Simulation summary

[r2SCAN] InGaZnO4 with an amorphous structure, O atom (bonded to 2 In and 2 Ga; 2.83 Å from the defect) at an O vacancy holding one H (charge +1; as H on metal; the missing O was bonded to 1 In, 1 Ga and 1 Zn; nearest metals Ga at 1.7 Å, Zn at 2.1 Å, In at 2.3 Å, Zn at 2.8 Å and Zn at 3.0 Å) (remark: such values missed their lab check; a learned potential made the glass): ¹⁷O QCC (C_Q) = 1.86 MHz, asymmetry parameter of the nuclear quadrupole interaction = 0.17